{"formula": "c-elemental silicon", "case": "(Al_Si + Au_Si) complex, charge +1, spin 1/2, about Cs symmetry, nucleus: Si with 3 Si at 2.33 to 2.37 Å and 1 Au at 2.45 Å, 4.12 Å from the atom with the most spin, mean of 2 alike", "xc": "DD-PBE0 on HSE06 geometries", "net unpaired spin inside the atomic Voronoi polyhedron [electrons]": 0.065}